{"compound": "CsAuBr2Cl", "space_group": "Cm", "system": "at 1.5 GPa", "method": "SevenNet-l3i5 (machine-learned potential)", "remark": "doubtful", "cell volume per atom [Å³/atom]": 32.1}
{"compound": "CuGaTi2O6", "space_group": "P4/mmm, #123", "method": "DFT (PBE)", "a [Å]": 3.862, "c-axis lattice parameter [Å]": 7.632, "volumetric mass density [g/cc]": 4.742, "average nearest-neighbor distance ⟨d_NN⟩ [Å]": 2.069}